First-principles data

PBEsol gives the O_N substitutional defect in the TiN(111)/m-HfO2(001)/TiN(111) heterostructure (located in the electrode at a distance of 3.5 Å from interface #1, CN = 6 (Ti), areal concentration 6.3×10¹³ cm⁻²) (remark: one site in one model; not checked against measurements) a defect formation energy at the electrode Fermi level, referenced to O2 and N2 molecules of -1.57 eV. HSE06 predicts that oxygen vacancy in TaN(001)/a-HfO2/TaN(001) stack with oxygen content raised by 4.8 atoms per nm² (in a-HfO2, 4.1 Å from the outermost atomic plane of the electrode at interface 1, coordinated by 3 Hf, 8.0×10¹³ cm⁻²) (remark: one site in one model; includes a wider rearrangement of the stack; not checked against measurements) has an E_f at the electrode's EF (O2 molecule reference) of 5.45 eV, an O scavenging energy, site to pre-existing electrode N vacancy (negative if favorable) of 3.91 eV and a ΔE for O transfer from this site to the nearest interface (negative = exothermic) of 2.25 eV. r2SCAN predicts that interstitial O in a stack of monoclinic ZrO2(010) between TiN(001) electrodes with 5.5 more O per nm² (1.8 Å from the electrode's outer plane at interface 2, 9.2×10¹³ per cm²) (remark: one site in one model; the defect moves or rebonds away from this site; includes a wider rearrangement of the stack; not checked against measurements) has an E_f at the electrode's EF (O2 molecule reference) of -1.87 eV. r2SCAN gives oxygen interstitial in an amorphous HfO2 capacitor stack with Ru(0001) electrodes (distance 7.5 Å to the electrode's outermost atomic plane, interface 1, in the a-HfO2 layer, 10.5×10¹³ cm⁻²) (remark: one site in one model; includes another atom's leaving its site; includes a wider rearrangement of the stack; a lone defect's would differ; only one void was searched; not checked against measurements) an E_f at the electrode's EF (O2 molecule reference) of -3.65 eV.